- strontium titanium oxide (SrTiO3) (Amm2, orthorhombic), +1.5% uniaxial strain along [001]: GGA-PBE lattice constant a 3.912 Å, lattice constant b 5.592 Å, lattice constant c 5.696 Å, density 4.890 g/cm³, mean distance to the nearest neighbour 2.051 Å, shortest distance from Sr to its first shell of neighbours 2.674 Å; vs measured: unstrained SrTiO3 (perovskite, Pm-3m): density 5.12 g/cm³ (from unit-cell volume)
- SnGeSiO6 (P2, monoclinic): GGA-PBEsol mean electron effective mass 0.47 m_e
- ordered Zr0.5Ti0.5N (P4/mmm, tetragonal): GGA-PBE volume 11.0 Å³/atom
- ordered Sn0.3Ge0.4Si0.3 (Cm, monoclinic), +3% biaxial strain in the (11-20) plane: r2SCAN meta-GGA volume 26.5 Å³/atom
- InC6 (P6/mmm, hexagonal): GGA-PBE volume 16.1 Å³/atom
- InB5N3P3 (P3m1, trigonal): DFT-LDA formation energy -0.42 eV/atom
- ScCuSTe (Pmm2, orthorhombic), -2% uniaxial strain along [001]: rSCAN volume 21.4 Å³/atom
- YLuO3 (R3c, rhombohedral): GGA-PBEsol formation energy -3.59 eV/atom
- spinel lithium zinc niobate, +0.5% biaxial strain in the (100) plane: SevenNet-0 (machine-learned potential) energy relative to the unstrained cell 0.326 meV/atom, mean in-plane stress, positive in tension 0.889 GPa
- SnGe3Se4 (Pm): DFT-LDA volume 22.9 Å³/atom
- Bi2Se (P-3m1, trigonal), +2% biaxial strain in the (10-10) plane: revPBE (remark: doubtful) density of states within about 0.4 eV of the Fermi level 0.462 states/eV per atom
- HfSnS3O (Cm, monoclinic): HSE06@PBE calculated band gap 1.31 eV
- ordered HgS0.2Te0.8 (I4/mmm, tetragonal): PET-OMat-S (machine-learned potential) elastic constant C44 12.19 GPa, Poisson's ratio (Hill average) 0.336, longitudinal speed of sound in a polycrystal 2.604 km/s, transverse speed of sound in a polycrystal 1.295 km/s, elastic Debye temperature 142.4 K
- LaThW2B8 (Amm2, orthorhombic), +1.5% biaxial strain in the (001) plane: r2SCAN meta-GGA lattice constant a 3.803 Å, lattice constant b 7.671 Å, lattice constant c 9.646 Å, density 9.737 g/cm³, mean distance to the nearest neighbour 2.068 Å, shortest distance from B to its first shell of neighbours 1.744 Å
- PtNi3Ge4 (R3, rhombohedral): GGA-PBEsol density 10.16 g/cm³, mean distance to the nearest neighbour 2.477 Å, lattice constant a 6.904 Å, mean distance from the Ge site to its 13 nearest neighbours 2.756 Å
- ordered Mg0.5Zn0.5O (Cm, monoclinic): DFT-LDA calculated band gap 2.03 eV; vs measured: Mg0.5Zn0.5O (alloy): band gap 4.5 eV (film)